Task: estimate the r2SCAN-L result for Cs2NaBiCl6 in Fm-3m.
Answer: formation energy -1.83 eV/atom